First-principles data

Compound; Space group; System; Functional; Result
SrGa₂O₄ (strontium gallate); P2₁, no. 4; -; r2SCAN; magnetic moment per atom 0.00 μ_B/atom
CaLa₂Si₂S₂; R3̄m, no. 166; -; PBEsol; ρ(300 K) 31.4 micro-ohm cm
LiAl₂AsSe₂; I4̄m2, no. 119; temperature: 300; Boltzmann equation in PET-MAD, on a structure that the potential relaxed and DFT didn't; "average lattice thermal conductivity at 300 K from the Boltzmann transport equation with a machine-learned potential 23.22 W m-1 K-1; lattice thermal conductivity along the most conductive direction at 300 K from the Boltzmann transport equation with a machine-learned potential 30.55 W m-1 K-1; lowest directional lattice thermal conductivity at 300 K from the Boltzmann transport equation with a machine-learning interatomic potential 8.55 W m-1 K-1; max-to-min anisotropy ratio of the phonon thermal conductivity at 300 K from BTE calculations with a machine-learned force field 3.57; average lattice thermal conductivity without isotope scattering at 300 K from the Boltzmann transport equation with a machine-learned interatomic potential 26.38 W m-1 K-1; mean frequency-normalised phonon linewidth at 300 K from MLIP-based Boltzmann transport 0.50 %"
GaSe₃; P1̄, no. 2; -; HSE06; cell volume per atom 32.9 A^3/atom
Zn₈(NH₂)₈ClF₇; P1, no. 1; -; r2SCAN; "optical permittivity ε_opt 2.33; wavenumber of the lowest optical phonon at the Γ point 42 1/cm; max. Gamma-point phonon frequency (incl. LO/TO splitting) 3538 1/cm; average frequency ω_avg of the polar lattice vibrations 169 1/cm"
AlSiCN; P3m1, no. 156; carriers: electrons; a thermal average over PBEsol's bands (fitted to HSE06's); electron conductivity effective mass (HSE06) 0.428 m_0
Ba₆Sn₂NBr; P2₁/c, no. 14; -; HSEsol; calculated band gap 0.91 eV
LiCuGe₂Te₃; Cm, no. 8; -; HSE06; cell volume per atom 24.6 A^3/atom
ZnBe₃O₄; I4̄2m, no. 121; temperature: 300, grain: 20; Boltzmann equation in r²SCAN; "orientation-averaged phonon thermal conductivity at 300 K from r²SCAN Boltzmann transport calculations 39.44 W m-1 K-1; lattice thermal conductivity along the least conductive direction at 300 K (BTE, r2SCAN) 38.77 W m-1 K-1; highest-to-lowest directional ratio of lattice thermal conductivity κl at 300 K obtained by solving the BTE with r2SCAN force constants 1.05; mean relative spectral width of the phonon modes at 300 K from Boltzmann transport theory at the r²SCAN level 0.56 %; relative coherence contribution to the lattice thermal conductivity at 300 K (BTE, r2SCAN) 0.78 %; average lattice thermal conductivity at 300 K for a grain size of 20 nm (r2SCAN) 10.8 W m-1 K-1"
Nb5NiAl2; I4/mcm; -; PBEsol; bulk modulus B 175 GPa
LaBiTe₃; R3m, no. 160; -; optB86b-vdW; crystal density 6.65 g/cm3
Ga₄OSe₄; P3̄m1, no. 164; -; r2SCAN; "crystal density 4.64 g/cm3; energy relative to the most stable decomposition products 58 meV per atom; cohesive energy 3.60 eV per atom"